DFT results

With transition-state theory on rev-vdW-DF2//r2SCAN+rVV10, we obtain for the reaction Ru(acac)2(CO)2 → Ru(acac)2(CO)* + CO* (Ru(acac)2(CO)2 = bis(acetylacetonato)dicarbonylruthenium) at a full inhibitor layer of acetic acid (bound by AcOH → C2H3O2* + ½ H2; 7.6 per nm²), less one molecule per cell, on Ru (0001), bare (A = 1.57 nm², P = 10 Pa) (remark: not checked against measurements; a higher saddle may lie on the way; from a constrained structure, not a true saddle; the inhibitors move aside, over an unknown barrier; the product can fall back, so it assumes a further step that takes 1 s; the top may be a constrained point on the way into the layer; with estimated vibrations) a log10 of the net rate per site in s⁻¹ at 150 °C, ignoring competing reactions of -28.8, a log10 of the net rate per site in s⁻¹ at 250 °C, ignoring competing reactions of -26.4 and a log10 of the net rate per site in s⁻¹ at 350 °C, ignoring competing reactions of -24.6.
Calculations on the reaction [C4H9S]* + HfCl4 → Cl* + [C4H9S]HfCl3 at a full inhibitor layer of butanethiol (bound by BuSH → C4H9S* + H*; 3.6 per nm²) on pristine Si–Co–Si trilayer-terminated CoSi2(111) (A = 1.10 nm², P = 10 Pa) with transition-state theory on rev-vdW-DF2//r2SCAN+rVV10 (remark: not checked against measurements; from a constrained structure, not a true saddle; with estimated vibrations) yield a log10 of the net rate per site in s⁻¹ at 150 °C, ignoring competing reactions of -5.9, a log10 of the net rate per site in s⁻¹ at 250 °C, ignoring competing reactions of -4.8 and a log10 of the net rate per site in s⁻¹ at 350 °C, ignoring competing reactions of -4.0.
With transition-state theory on ωB97M-V//r2SCAN+rVV10, we obtain for the reaction [C8H17O3P]H* + HfCp(NMe2)3 → [C8H17O3P]Hf(C5H5)(NMe2)2* + HNMe2 (HfCp(NMe2)3 = (cyclopentadienyl)tris(dimethylamido)hafnium) at a full inhibitor layer of octylphosphonic acid (bound by OctPO3H2 + OH* → PC8H18O3* + H2O; 4.1 per nm²) on amorphous SiO2 with 4.1 OH per nm² (1.45 nm² cell, gas at 10 Pa) (remark: not checked against measurements; from a constrained structure, not a true saddle; one patch of a glass that a learned potential made; the final products' energy is unknown; the slab has a lower form; with estimated vibrations) a log10 of the net rate per site in s⁻¹ at 150 °C, ignoring competing reactions of -44.3, a log10 of the net rate per site in s⁻¹ at 250 °C, ignoring competing reactions of -36.8 and a log10 of the net rate per site in s⁻¹ at 350 °C, ignoring competing reactions of -31.7.
With transition-state theory on rev-vdW-DF2//r2SCAN+rVV10, we obtain for the reaction Hf(NMe2)4 → Hf(NMe2)3* + NMe2* (Hf(NMe2)4 = tetrakis(dimethylamido)hafnium) at a full inhibitor layer of (dimethylamino)trimethylsilane (bound by SiMe3(NMe2) → SiC5H14N* + ½ H2; 1.9 per nm²) on bare cubic TaN(100), distorted (1.54 nm² cell, gas at 10 Pa) (remark: not checked against measurements; from a constrained structure, not a true saddle; its electronic state is in doubt; the ideal slab's distortion is peculiar to this cell; the product can fall back, so it assumes a further step that takes 1 s; the top is only an upper limit; the top may be a constrained point on the way into the layer; the top of the way in, as none of the reaction's own was located; with estimated vibrations) a log10 of the net rate per site in s⁻¹ at 150 °C, ignoring competing reactions of -20.6, a log10 of the net rate per site in s⁻¹ at 250 °C, ignoring competing reactions of -20.9 and a log10 of the net rate per site in s⁻¹ at 350 °C, ignoring competing reactions of -21.1.
Calculations on the reaction C7H18NSi* → CH2* + C6H16NSi* at a full inhibitor layer of (diethylamino)trimethylsilane (bound by SiMe3(NEt2) → SiC7H18N* + ½ H2; 2.0 per nm²) on bare W(110) (1.48 nm² cell) with transition-state theory on r2SCAN+rVV10 (remark: this method missed its lab check on layers' densities and losses; faster ways of decomposing weren't searched; the product can fall back, so it assumes a further step that takes 1 s; the products may lie far above their lowest places; with estimated vibrations) yield a log10 of the net rate per site in s⁻¹ at 150 °C, ignoring competing reactions of 5.9, a log10 of the net rate per site in s⁻¹ at 250 °C, ignoring competing reactions of 4.6, a log10 of the net rate per site in s⁻¹ at 350 °C, ignoring competing reactions of 3.7 and a log10 of the net rate per site in s⁻¹ at 450 °C, ignoring competing reactions of 3.1.
With transition-state theory on r2SCAN+rVV10, we obtain for the reaction Ru(acac)3 → C15H20O6Ru* + H* (by C-H scission; Ru(acac)3 = tris(acetylacetonato)ruthenium) on bare Cu(111) (1.48 nm² cell, gas at 10 Pa) (remark: this method missed its lab check on sticking probabilities; a lower, reacted state exists; assumes that the H is carried off; with estimated vibrations) a log10 of the net rate per site in s⁻¹ at 150 °C, ignoring competing reactions of 1.3, a log10 of the net rate per site in s⁻¹ at 250 °C, ignoring competing reactions of 0.2, a log10 of the net rate per site in s⁻¹ at 350 °C, ignoring competing reactions of -0.6 and a log10 of the net rate per site in s⁻¹ at 450 °C, ignoring competing reactions of -1.1.
Calculations on the reaction O-H* + Hf(OtBu)4 → O-Hf(OtBu)3* + tBuOH (Hf(OtBu)4 = tetrakis(tert-butoxo)hafnium) on amorphous InGaZnO4 with 6.9 OH/nm² (A = 2.33 nm², P = 10 Pa) with transition-state theory on optB88-vdW//r2SCAN+rVV10 (remark: r2SCAN+rVV10 missed its lab check on sticking probabilities; includes a rearrangement of the surface; one patch of a glass that a learned potential made; the adsorbed molecule has a nearly broken bond; the slab has a lower form) yield a log10 of the net rate per site in s⁻¹ at 150 °C, ignoring competing reactions of 4.1, a log10 of the net rate per site in s⁻¹ at 250 °C, ignoring competing reactions of 4.0, a log10 of the net rate per site in s⁻¹ at 350 °C, ignoring competing reactions of 4.0 and a log10 of the net rate per site in s⁻¹ at 450 °C, ignoring competing reactions of 4.0.
With transition-state theory on r2SCAN+rVV10, we obtain for the reaction MoO2Cl2 → MoO2Cl* + Cl* on (2×1) oxygen-covered Mo(110) surface (½ ML in threefold sites) (A = 1.12 nm², P = 10 Pa) (remark: this method missed its lab check on sticking probabilities; a bond of the adsorbed molecule is much longer than in the gas; a lower path may exist; its electronic state is in doubt; other bonds change too; the path was followed in a higher electronic state; the product can fall back, so it assumes a further step that takes 1 s) a log10 of the net rate per site in s⁻¹ at 150 °C, ignoring competing reactions of 2.8, a log10 of the net rate per site in s⁻¹ at 250 °C, ignoring competing reactions of 2.3, a log10 of the net rate per site in s⁻¹ at 350 °C, ignoring competing reactions of 2.0 and a log10 of the net rate per site in s⁻¹ at 450 °C, ignoring competing reactions of 1.7.
Calculations on the reaction Si(nPr)(OMe)3 → Si(nPr)(OMe)2* + OMe* (Si(nPr)(OMe)3 = trimethoxy(propyl)silane) on amorphous WO3 with 4.1 OH per nm² (a model of tungsten's native oxide) (1.46 nm² cell, gas at 10 Pa) with transition-state theory on HSE06-D3(BJ)//r2SCAN+rVV10 (remark: r2SCAN+rVV10 missed its lab check on sticking probabilities; a higher saddle may lie on the way; an unconfirmed saddle; from a constrained structure, not a true saddle; one patch of a glass that a learned potential made; the product can fall back, so it assumes a further step that takes 1 s; with estimated vibrations) yield a log10 of the net rate per site in s⁻¹ at 150 °C, ignoring competing reactions of -3.7, a log10 of the net rate per site in s⁻¹ at 250 °C, ignoring competing reactions of -6.3, a log10 of the net rate per site in s⁻¹ at 350 °C, ignoring competing reactions of -8.2 and a log10 of the net rate per site in s⁻¹ at 450 °C, ignoring competing reactions of -9.6.
With transition-state theory on HSE06-D3(BJ)//r2SCAN+rVV10, we obtain for the reaction [C5H7O2]* + Hf(MeCp)2Me2 → Me* + [C5H7O2]Hf(MeCp)2Me* (Hf(MeCp)2Me2 = dimethylbis(methylcyclopentadienyl)hafnium) at a full inhibitor layer of acetylacetone (enol) (bound by Hacac + OH* → C5H7O2* + H2O; 3.3 per nm²), less one molecule per cell, on amorphous HfO2 with 6.7 OH/nm² (A = 1.19 nm², P = 10 Pa) (remark: not checked against measurements; an unconfirmed saddle; one patch of a glass that a learned potential made; the product can fall back, so it assumes a further step that takes 1 s; with estimated vibrations) a log10 of the net rate per site in s⁻¹ at 150 °C, ignoring competing reactions of -21.5, a log10 of the net rate per site in s⁻¹ at 250 °C, ignoring competing reactions of -20.5 and a log10 of the net rate per site in s⁻¹ at 350 °C, ignoring competing reactions of -19.8.
With transition-state theory on optB88-vdW//r2SCAN+rVV10, we obtain for the reaction C4H10N* + H2 → BuNH2 + H* at a full inhibitor layer of butylamine (bound by BuNH2 → C4H10N* + ½ H2; 5.6 per nm²) on pristine TiN(100) (A = 1.78 nm², P = 10 Pa) (remark: r2SCAN+rVV10 missed its lab check on layers' densities and losses; with estimated vibrations) a log10 of the net rate per site in s⁻¹ at 150 °C, ignoring competing reactions of -13.1, a log10 of the net rate per site in s⁻¹ at 250 °C, ignoring competing reactions of -9.0, a log10 of the net rate per site in s⁻¹ at 350 °C, ignoring competing reactions of -6.3 and a log10 of the net rate per site in s⁻¹ at 450 °C, ignoring competing reactions of -4.4.
Calculations on the reaction O-[C3H9Si]* + WF6 → O-WF5* + [C3H9Si]F at a full inhibitor layer of (dimethylamino)trimethylsilane (bound by SiMe3(NMe2) + H* → SiC3H9* + C2H7N; 2.7 per nm²) on amorphous Al2O3 with 7.2 OH per nm² (1.11 nm² cell, gas at 10 Pa) with transition-state theory on r2SCAN+rVV10 (remark: not checked against measurements; one patch of a glass that a learned potential made; the slab has a lower form; with estimated vibrations) yield a log10 of the net rate per site in s⁻¹ at 250 °C, ignoring competing reactions of -6.4, a log10 of the net rate per site in s⁻¹ at 400 °C, ignoring competing reactions of -5.2 and a log10 of the net rate per site in s⁻¹ at 550 °C, ignoring competing reactions of -4.5.
With transition-state theory on r2SCAN+rVV10, we obtain for the reaction O-H* + Hf(NMe2)4 → O-Hf(NMe2)3* + HNMe2 (Hf(NMe2)4 = tetrakis(dimethylamido)hafnium) at a full inhibitor layer of 3-hexyne (bound by hexyne + H* → C6H11*; 2.8 per nm²) on native cobalt oxide, modelled as wurtzite CoO(0001) with 5.7 bridging OH/nm² (A = 1.40 nm², P = 10 Pa) (remark: not checked against measurements; from a constrained structure, not a true saddle; the final products' energy is unknown; with estimated vibrations) a log10 of the net rate per site in s⁻¹ at 150 °C, ignoring competing reactions of -47.3, a log10 of the net rate per site in s⁻¹ at 250 °C, ignoring competing reactions of -39.3 and a log10 of the net rate per site in s⁻¹ at 350 °C, ignoring competing reactions of -33.9.
Calculations on the reaction Si(nPr)(OMe)3 → C6H15O3Si* + H* (by C-H scission; Si(nPr)(OMe)3 = trimethoxy(propyl)silane) on clean (001) surface of C54-type TiSi2 (A = 1.57 nm², P = 10 Pa) with transition-state theory on optB88-vdW//r2SCAN+rVV10 (remark: r2SCAN+rVV10 missed its lab check on sticking probabilities; a lower, reacted state exists; assumes that the H is carried off; includes a rearrangement of the surface; the slab has a lower form) yield a log10 of the net rate per site in s⁻¹ at 150 °C, ignoring competing reactions of 0.8, a log10 of the net rate per site in s⁻¹ at 250 °C, ignoring competing reactions of 3.1, a log10 of the net rate per site in s⁻¹ at 350 °C, ignoring competing reactions of 4.1 and a log10 of the net rate per site in s⁻¹ at 450 °C, ignoring competing reactions of 3.8.
Calculations on the reaction MoCl5 → MoCl4* + Cl* at a full inhibitor layer of butanal (bound by butanal → C4H7O* + ½ H2; 6.1 per nm²), less one molecule per cell, on Co (0001), bare (A = 1.47 nm², P = 10 Pa) with transition-state theory on r2SCAN+rVV10 (remark: not checked against measurements; a higher saddle may lie on the way; its electronic state is in doubt; no saddle was found; the adsorbed precursor is ionized, so this holds only at about one per cell; the inhibitors move aside, over an unknown barrier; the product can fall back, so it assumes a further step that takes 1 s; the products lie above the transition state; the rate leaves out the wait in a deeper state, so may be far too fast; the reference layer relaxed to a lower form; with estimated vibrations) yield a log10 of the net rate per site in s⁻¹ at 250 °C, ignoring competing reactions of -7.3, a log10 of the net rate per site in s⁻¹ at 400 °C, ignoring competing reactions of -8.8 and a log10 of the net rate per site in s⁻¹ at 550 °C, ignoring competing reactions of -9.7.
Calculations on the reaction O-H* + Hf(NMe2)4 → O-Hf(NMe2)3* + HNMe2 (Hf(NMe2)4 = tetrakis(dimethylamido)hafnium) at a full inhibitor layer of bis(dimethylamino)dimethylsilane (bound by SiMe2(NMe2)2 + H* → SiC4H12N* + C2H7N; 1.9 per nm²) on disordered RuO2 layer on Ru(0001), with 3.8 OH per nm² (a model of ruthenium's native oxide) (1.57 nm² cell, gas at 10 Pa) with transition-state theory on optB88-vdW//r2SCAN+rVV10 (remark: not checked against measurements; from a constrained structure, not a true saddle; its electronic state is in doubt; one patch of a glass that a learned potential made; the top may be a constrained point on the way into the layer; with estimated vibrations) yield a log10 of the net rate per site in s⁻¹ at 150 °C, ignoring competing reactions of -4.0, a log10 of the net rate per site in s⁻¹ at 250 °C, ignoring competing reactions of -4.2 and a log10 of the net rate per site in s⁻¹ at 350 °C, ignoring competing reactions of -4.4.